We ran DFT-r2SCAN on OsRbCs2O6 in Fmm2 and found that its magnetization M is 0.10 Bohr magnetons per atom.
When tetragonal YMnPO in P4/nmm is calculated with r2SCAN+rVV10, the magnetization M is 0.00 Bohr magnetons per atom.
When cubic scandium tantalum carbide (Sc$_{3}$TaC$_{4}$) in Pm$\bar{3}$m is calculated with DFT-r2SCAN, the magnetization M is 0.00 Bohr magnetons per atom.
We ran r2SCAN+rVV10 on Ca3Y4Te9 in R-3m and found that its magnetization M is 0.00 Bohr magnetons per atom.